First-principles data

Si(100)-(2×1):H with H–Si–Si–H dimers, surface Si atom (bonded to H and 2 Si, and to Ga of the adsorbate; 0.1 Å above the adsorbate-free surface's top heavy atom) beside reacted GaCl3 (inserted into a surface Si-Si bond), surface coverage 0.85 nm⁻² by r²SCAN+rVV10 (remark: other products may be lower) → length of the Si–H bond 1.50 Å, bond distance R(Si–Si) 2.35 Å, bond length between surface Si and adsorbate Ga 2.37 Å